r2SCAN+rVV10 predicts that the band of the symmetric C-H stretch of CH3 bonded to N (the lower in wavenumber of 2 such; 2 modes per cell) at the reacting site after the step Hf(NEtMe)4 → Hf(NEtMe)3* + NEtMe* on bare α-quartz SiO2(0001), closed by siloxane bridges (1.4 nm² supercell) (remark: such values missed their lab check in r2SCAN+rVV10; the product may have lower forms) has a harmonic wavenumber of the lowest mode in the band of 2928 cm⁻¹ and an upper end of the band's harmonic frequency range of 2947 cm⁻¹. r2SCAN+rVV10 gives the band of the rock of CH3 bonded to Si (the highest in wavenumber of 3 such; 3 modes per cell) at the reacting site after the step Si-H* + SiMe3(NMe2) → Si-SiMe3* + HNMe2 on Si(111), with one H on each top Si atom (1.2 nm² cell) (remark: the product may have lower forms) a harmonic wavenumber of the lowest mode in the band of 847 cm⁻¹ and an upper end of the band's harmonic frequency range of 851 cm⁻¹. r2SCAN+rVV10 predicts that the band of the O-H stretch of weakly hydrogen-bonded OH bonded to two Al and Hf (2 modes per cell) at the reacting site after the step O-H* + O-HfCl3* → (O)2HfCl2* + HCl (earlier: HfCl4 binds at O-H and loses Cl as HCl) on α-Al2O3(0001) (hydroxylated, bridging OH: 15.3 nm⁻²) (1.4 nm² supercell) (remark: such values missed their lab check in r2SCAN+rVV10; the product may have lower forms) has a harmonic wavenumber of the lowest mode in the band of 3656 cm⁻¹, an upper end of the band's harmonic frequency range of 3677 cm⁻¹, a ν̃_harm (E ⊥ surface) of 3656 cm⁻¹ and a band position (harmonic, electric vector parallel to the surface) of 3677 cm⁻¹. r2SCAN+rVV10 predicts that the band of the symmetric N-C stretch of CH3 bonded to N (mixed with the rock of CH3 bonded to N; 3 modes per cell) at the reacting site after the step N-H* + Hf(NMe2)4 → N-Hf(NMe2)3* + HNMe2 on β-Si3N4(0001) with NH2 and NH coverages of 6.0 and 6.0 nm⁻² (1.5 nm² supercell) (remark: such values missed their lab check in r2SCAN+rVV10; the product may have lower forms) has a harmonic wavenumber of the lowest mode in the band of 962 cm⁻¹ and an upper end of the band's harmonic frequency range of 997 cm⁻¹.